Computed values

r²SCAN+rVV10//rev-vdW-DF2 predicts that AlHCl2 on W(110) (remark: the same calculation in rev-vdW-DF2 missed its lab check on binding energies) has a harmonic Gibbs free energy of adsorption at 10 Pa and 200 °C of -2.09 eV, a harmonic Gibbs free energy of adsorption at 10 Pa and 300 °C of -1.83 eV and a harmonic Gibbs free energy of adsorption at 10 Pa and 400 °C of -1.58 eV. optB88-vdW//rev-vdW-DF2 gives Mo/N-terminated β-Mo2N(001) with adsorbed MoOBr (remark: the same calculation in rev-vdW-DF2 missed its lab check on binding energies) a harmonic Gibbs free energy of adsorption at 10 Pa and 200 °C of -4.40 eV, a harmonic Gibbs free energy of adsorption at 10 Pa and 300 °C of -4.10 eV and a harmonic Gibbs free energy of adsorption at 10 Pa and 400 °C of -3.80 eV. optB88-vdW//rev-vdW-DF2 gives Mo(C6H6)2 adsorbed on Si-terminated hexagonal MoSi2(10-11) (remark: the same calculation in rev-vdW-DF2 missed its lab check on binding energies) a harmonic Gibbs free energy of adsorption at 10 Pa and 200 °C of -0.07 eV, a harmonic Gibbs free energy of adsorption at 10 Pa and 300 °C of 0.17 eV and a harmonic Gibbs free energy of adsorption at 10 Pa and 400 °C of 0.42 eV. r²SCAN+rVV10//rev-vdW-DF2 gives CH3CH2CH2CH3 adsorbed on Al/Sc-terminated Al3Sc(111) (remark: the same calculation in rev-vdW-DF2 missed its lab check on binding energies) a harmonic Gibbs free energy of adsorption at 10 Pa and 200 °C of 0.71 eV, a harmonic Gibbs free energy of adsorption at 10 Pa and 300 °C of 0.93 eV and a harmonic Gibbs free energy of adsorption at 10 Pa and 400 °C of 1.16 eV. optB88-vdW//rev-vdW-DF2 gives CH3CH2CHCH2/PtSi(011), Si-terminated, axes b < a < c (remark: the same calculation in rev-vdW-DF2 missed its lab check on binding energies) a harmonic Gibbs free energy of adsorption at 10 Pa and 200 °C of -0.43 eV, a harmonic Gibbs free energy of adsorption at 10 Pa and 300 °C of -0.15 eV and a harmonic Gibbs free energy of adsorption at 10 Pa and 400 °C of 0.13 eV. r²SCAN+rVV10//rev-vdW-DF2 gives C2H2 on the mixed aluminum/iridium-terminated IrAl (110) surface (remark: the same calculation in rev-vdW-DF2 missed its lab check on binding energies) a harmonic Gibbs free energy of adsorption at 10 Pa and 200 °C of -1.82 eV, a harmonic Gibbs free energy of adsorption at 10 Pa and 300 °C of -1.56 eV and a harmonic Gibbs free energy of adsorption at 10 Pa and 400 °C of -1.30 eV. optB88-vdW//rev-vdW-DF2 gives SiF2(CH3)2 on Mo(110) (remark: the same calculation in rev-vdW-DF2 missed its lab check on binding energies) a harmonic Gibbs free energy of adsorption at 10 Pa and 200 °C of 0.62 eV, a harmonic Gibbs free energy of adsorption at 10 Pa and 300 °C of 0.86 eV and a harmonic Gibbs free energy of adsorption at 10 Pa and 400 °C of 1.08 eV. optB88-vdW//rev-vdW-DF2 predicts that cymene adsorbed on Ru(0001) (cymene: p-cymene) (remark: the same calculation in rev-vdW-DF2 missed its lab check on binding energies) has a harmonic Gibbs free energy of adsorption at 10 Pa and 200 °C of -1.09 eV, a harmonic Gibbs free energy of adsorption at 10 Pa and 300 °C of -0.77 eV and a harmonic Gibbs free energy of adsorption at 10 Pa and 400 °C of -0.46 eV. optB88-vdW//rev-vdW-DF2 gives SiHBr3 adsorbate on TaSi2(10-12), Si-terminated (remark: the same calculation in rev-vdW-DF2 missed its lab check on binding energies) a harmonic Gibbs free energy of adsorption at 10 Pa and 200 °C of 0.67 eV, a harmonic Gibbs free energy of adsorption at 10 Pa and 300 °C of 0.93 eV and a harmonic Gibbs free energy of adsorption at 10 Pa and 400 °C of 1.18 eV. optB88-vdW//rev-vdW-DF2 gives CH3NH2 adsorbate on RuAl(100), Al-terminated (remark: the same calculation in rev-vdW-DF2 missed its lab check on binding energies; the program warned about an electronic state) a harmonic Gibbs free energy of adsorption at 10 Pa and 200 °C of 0.12 eV, a harmonic Gibbs free energy of adsorption at 10 Pa and 300 °C of 0.36 eV and a harmonic Gibbs free energy of adsorption at 10 Pa and 400 °C of 0.60 eV. RPBE//rev-vdW-DF2 gives Al(CH3CH(CH2)CH3)I2 adsorbed on Al-terminated Al3Ti(110) (remark: the same calculation in rev-vdW-DF2 missed its lab check on binding energies; an adsorbate has partly split; some starts fell apart, so it may be short-lived) a harmonic Gibbs free energy of adsorption at 10 Pa and 200 °C of 0.58 eV, a harmonic Gibbs free energy of adsorption at 10 Pa and 300 °C of 0.87 eV and a harmonic Gibbs free energy of adsorption at 10 Pa and 400 °C of 1.15 eV. optB88-vdW//rev-vdW-DF2 predicts that the SiH3N(C(CH3)(NCH(CH3)2))(CH(CH3)2) surface species on Co(0001) (remark: the same calculation in rev-vdW-DF2 missed its lab check on binding energies; some starts fell apart, so it may be short-lived) has a harmonic Gibbs free energy of adsorption at 10 Pa and 200 °C of 0.62 eV, a harmonic Gibbs free energy of adsorption at 10 Pa and 300 °C of 0.90 eV and a harmonic Gibbs free energy of adsorption at 10 Pa and 400 °C of 1.17 eV.